LDA run on monoclinic HfTaS2Se2 (#12) finished: DOS near EF (about ±0.4 eV) = 0.383 states/eV per atom
r2SCAN+rVV10 run on orthorhombic AuSn (#62), (100) surface plane, 8.7-Å-thick slab finished: work function φ = 4.5 eV
r²SCAN run on trigonal PbMn2O6 (#162), (11-20) surface plane, 7.4-Å-thick slab (remark: not the ground state) finished: magnetization M = 0.4 μB/atom
r²SCAN run on Ti2Pd2Sn (R-3m), (0001) surface, 9.5 Å film finished: DOS near EF (about ±0.2 eV) = 0.538 states/eV per atom, DOS spin polarization near EF = 31.20 %, maximum spin magnetic moment on a single atom = 0.840 μ_B
r²SCAN run on monoclinic ordered Mg0.5Cd0.5Zn2P2 (#12) finished: average distance from Mg to its 6 nearest neighbors = 2.793 Å, average distance from Cd to its 6 nearest neighbors = 2.814 Å
r2SCAN-L run on monoclinic InSnI3 (#12), (110) surface plane, 8.6-Å-thick slab finished: ionization energy = 5.7 eV
HSE run on MgYHgIn (Imm2) finished: computed band gap = 0.0 eV
HSE run on monoclinic Y3Sc3AsS5 (#8) finished: DOS near EF (about ±0.4 eV) = 0.377 states/eV per atom, formation energy referenced to the C2/m phases of Sc6AsS5 and Y6AsS5 = 22.71 meV/atom
r²SCAN run on tetragonal CoPtNi2 (#123) finished: DOS near EF (about ±0.4 eV) = 0.910 states/eV per atom, DOS spin polarization near EF = -68.59 %, maximum spin magnetic moment on a single atom = 2.045 μ_B
r²SCAN run on Pd5Te (C2/m), (010) surface, 11.9 Å film finished: computed band gap = 0.0 eV; vs experimental value: bulk Pd5Te (phase not stated): band gap = 0 eV (a metal, no gap)
r²SCAN run on α-cristobalite beryllium difluoride (#92), (001) surface plane, 8.3-Å-thick slab finished: ionization energy = 9.8 eV
BLYP run on tetragonal Sr4PbS5 (#87) finished: computed band gap = 2.5 eV
rVV10 run on triclinic MnSb2S4 (#2) (remark: not the ground state) finished: maximum spin magnetic moment on a single atom = 4.289 μ_B
MS0 run on Ta2Pd (Fmmm) finished: DOS near EF (about ±0.2 eV) = 0.763 states/eV per atom, average vF = 4.617 10⁵ m/s
LDA run on KCl3 (P-1), (001) surface, 22.8 Å film (remark: doubtful: it includes the strain energy of another functional's geometry) finished: surface energy per unit area = 0.1 J/m²
r²SCAN run on Sc4AgZn (P4/mmm), (110) surface, 9.2 Å film finished: average nearest-neighbour interatomic distance = 2.837 Å, film thickness (nucleus to nucleus) = 6.864 Å, separation of the closest pair of atoms = 2.816 Å